Simulation summary

rev-vdW-DF2 predicts that Mo(CO)2(NO) on Mo(111) has a shortest bond from adsorbate Mo to surface Mo of 2.62 angstrom, a shortest C–Mo bond length between adsorbate and surface of 2.22 angstrom, a shortest O–Mo bond length between adsorbate and surface of 2.12 angstrom, a shortest N–Mo bond length between adsorbate and surface of 2.04 angstrom, a length of the longest Mo-C bond within the adsorbed species of 2.00 angstrom and a length of the longest C-O bond within the adsorbed species of 1.28 angstrom.